Q: What does DD-PBE0 on HSE06 geometries give for substitutional Tc (TcC) in C [Fd-3m, cubic] (charge 0, spin 1/2, about D2d symmetry, nucleus: C with 4 C at 1.51 to 1.56 Å, 2.57 Å from the atom with the most spin, mean of 4 alike)?
A: The isotropic ¹³C hyperfine coupling a is 38.4 MHz, the axial ¹³C hyperfine coupling b (A∥ = a + 2b) is 2.98 MHz and the net spin on the atom (in its Voronoi cell) is 0.023 electrons.